{"formula": "product-side complex on the gas-phase abstraction pathway from MoF5 + H to MoF4 + HF", "case": "triplet spin state", "xc": "ωB97M-V//ωB97X-D3(BJ)", "remark": "not checked against measurements", "ΔH(298 K) relative to separated reactants [kJ mol⁻¹]": -226.8}